Simulation summary

formula & system & theory & remark & result \\
\hline
cyclo[C(CHCH$_{3}$)CHCHCHCH]* + * → cyclo[C(CHCH$_{2}$)CHCHCHCH]* + H* over Ni(111) & - & rev-vdW-DF2 & - & d(C–H) at the transition state for the bond being cleaved 1.42 angstrom; abs(ν$_{imag}$) at the TS, rigid slab 812 cm^-1; total net Bader charge of the adsorbed species in the TS geometry -0.49 e; E$_{ZPE}$(TS) − E$_{ZPE}$(IS) -0.16 eV \\
gas-phase dissociative ionization e⁻ + GaMe2Et → GaMe2 + C2H5⁺ + 2 e⁻ & - & B2GP-PLYP-D3(BJ)//ωB97X-D3(BJ) & not checked against measurements & thermochemical threshold E$_{th}$(0 K) 11.06 eV \\
pristine RuAl (110) facet & surface Ru atom (bonded to 6 Al and 4 Ru, and to Cl and Al of the adsorbate; 0.1 Å above the adsorbate-free surface's top heavy atom) beside intact adsorbed AlMe2Cl, surface coverage 1.00 nm⁻² & PBEsol ΔSCF on r2SCAN+rVV10 geometries & its lab check passed, but had no case like this; at best metastable, as a reacted form is lower & Ru 3d5/2 core-level shift with respect to the substrate line 0.12 eV \\
transfer of the acetylacetonate ligand from adsorbed Al(acac)Cl to the Al/Ni-terminated NiAl(110) surface to give adsorbed AlCl & acac: acetylacetonate & harmonic transition-state theory on rev-vdW-DF2 & this method missed its lab check on barriers & log10(k$_{f}$/s⁻¹) at 200 °C -3.9; log10(k$_{f}$/s⁻¹) at 300 °C -0.9; log10(k$_{f}$/s⁻¹) at 400 °C 1.1; log10 of the reverse rate coefficient in s⁻¹ per surface site at 300 °C, for unit coverages of the reacting species 7.6 \\
reaction H2* + F* → HF* + H* on Ru/Si-terminated CsCl-type RuSi(110) & - & r2SCAN+rVV10//rev-vdW-DF2 & not checked against measurements & ΔE$_{r}$ (each adsorbed species calculated separately) 0.84 eV \\
underdense amorphous InGaZnO$_{4}$ of density 4.75 g/cm³ & O atom (bonded to 2 In and 1 Ga; 3.97 Å from the defect) at interstitial H (charge -1; as a hydroxyl; nearest metals Zn at 2.4 Å, In at 2.7 Å, Ga at 3.0 Å, Zn at 3.4 Å and Zn at 4.0 Å) & HSE06 on r2SCAN geometries & such values missed their lab check; a learned potential made the glass; metals trap two of the electrons, and in HSE06 such forms are almost never as stable as charge +1; includes a lasting rearrangement of the glass & ¹⁷O quadrupole coupling C_Q (eQV_zz/h) 4.05 MHz \\
a-HfO$_{2}$ (6.7 OH/nm²) & surface O atom (bonded to H and Hf, and to Hf of the adsorbate; 1.5 Å below the adsorbate-free surface's top heavy atom) beside the adsorbed product of the step O-H* + HfCl4 → O-HfCl3* + HCl, surface coverage 0.84 nm⁻² & HSE06 ΔSCF on r2SCAN+rVV10 geometries & its lab check passed, but had no case like this; one small patch, and a learned potential made the glass; the product may have lower forms & O 1s BE (vs. E$_{vac}$ of the adsorbate-free surface, one-point calibration to experiment) 536.68 eV; O 1s core-level shift with respect to the substrate line 2.33 eV \\
CsCl-type AlOs & geometry optimized at the r²SCAN level & PBEsol + Boltzmann transport with a constant mean free path & the same calculation in r2SCAN missed its lab check & Hall carrier concentration n$_{H}$ at 295 K (from the magnitude of the mean R$_{H}$) 4.80 ×10²² cm⁻³; μ$_{H}$/λ at 295 K (mean free path λ in nm) 2.35 cm² V⁻¹ s⁻¹ \\
the gas-phase reaction SiH3OCH(CH3)2 → SiHOCH(CH3)2 + H2 & - & transition-state theory on r2SCAN-D4//PBE0-D3(BJ) with Lindemann falloff & the same calculation in ωB97M-V missed its lab check on main-group rates & log₁₀ of the unimolecular rate constant k$_{uni}$ (s⁻¹) at 300 °C in 100 Pa of N$_{2}$ -9.4 \\
α-quartz SiO$_{2}$ & gallium substituting for silicon, charge +1, spin 1, about C1 symmetry, nucleus: O with 2 Si at 1.59 to 1.64 Å, 2.48 Å from the atom with the most spin & PBEsol on HSE06 geometries & HSE06, which gave the structure, may spread the hole too far; the sign means little, as η is near 1 & eQV_zz/h at the ¹⁷O nucleus -4.60 MHz \\
amorphous In-Ga-Zn oxide (In:Ga:Zn = 1:1:2) & O atom (bonded to 2 In and 1 Ga; 3.72 Å from the defect) at interstitial H (charge -1; as a hydroxyl; nearest metals Zn at 2.3 Å, Zn at 2.4 Å, In at 2.5 Å, Ga at 2.6 Å and Ga at 2.8 Å) & LAK on r2SCAN geometries & such values missed their lab check; a learned potential made the glass; it may ionize in a larger cell; metals trap two of the electrons, and in HSE06 such forms are almost never as stable as charge +1 & ¹⁷O quadrupole coupling C_Q (eQV_zz/h) 4.79 MHz \\
fluorine substituting for oxygen in amorphous indium gallium zinc oxide (In:Ga:Zn = 4:2:3) & O site coordinated by one Ga (1.82 Å), two Zn (1.97, 2.02 Å) and one In (2.26 Å) in the pristine host & DD-PBE0 & a learned potential made the glass; not checked against measurements; one site in one model & trap depth E$_{c}$ − E$_{t}$ (−/+) -0.56 eV \\
Al(C$_{2}$H$_{5}$)$_{3}$ + HCl → Al(C$_{2}$H$_{5}$)$_{2}$Cl + C$_{2}$H$_{6}$ (gas-phase protonolysis) & - & transition-state theory with Eckart tunneling on PBE0-D3(BJ)//ωB97X-D3(BJ) & the same calculation in ωB97M-V missed its lab check on rates; overstated, as the saddle lies below the reactants & log10 of the high-pressure-limit rate constant (cm³ molecule⁻¹ s⁻¹) at 100 °C -10.9; log10 of the high-pressure-limit rate constant (cm³ molecule⁻¹ s⁻¹) at 200 °C -11.3; log10 of the high-pressure-limit rate constant (cm³ molecule⁻¹ s⁻¹) at 300 °C -11.6; log10 of the high-pressure-limit rate constant (cm³ molecule⁻¹ s⁻¹) at 400 °C -11.8 \\
a-TiO$_{2}$ (4.1 OH/nm²) & reaction O-H* + TiCl4 → O-TiCl3* + HCl at a full inhibitor layer of butanethiol (bound by BuSH + OH* → C4H9S* + H2O; 2.7 per nm²), supercell area of 1.46 nm² & HSE06-D3(BJ)//r2SCAN+rVV10 & not checked against measurements; one patch of a glass that a learned potential made; the separated products may be too high & reaction energy from the separated reactants to the separated products -0.80 eV \\
amorphous In-Ga-Zn-O (In:Ga:Zn = 3:2:1) & O atom (bonded to 3 In; 2.92 Å from the defect) at an O vacancy (charge +2; the missing O was bonded to 2 In, 1 Ga and 1 Zn; nearest metals Zn at 2.5 Å, In at 2.8 Å, Ga at 2.8 Å, In at 3.3 Å and In at 3.5 Å) & DFT (r2SCAN) & not checked against measurements; a learned potential made the glass; includes a lasting rearrangement of the glass; without the cell's charged background, about 0.2 eV higher per unit of positive charge; with the core hole its sign may differ & initial-state O 1s binding energy relative to the average for oxygen in the defect-free film -0.62 eV; O 1s BE shift (initial state only, same atom, defective minus pristine) -0.11 eV \\
dangling bond of O3≡Si• type near the SiO$_{2}$/Si$_{0.5}$Ge$_{0.5}$(001) interface (Si$_{0.5}$Ge$_{0.5}$ strained to Si) & 3.6 Å into the amorphous SiO2 from interface 2, total charge +1, reaction: Si-H + H on an anion → bare Si + H2 & DFT (r2SCAN) & one path at one site in one model; the same calculation in HSE06 missed its lab check & energy barrier from the initial state to the transition state 0.69 eV; activation energy of the reverse reaction 0.32 eV; reaction energy (negative = exothermic) 0.37 eV \\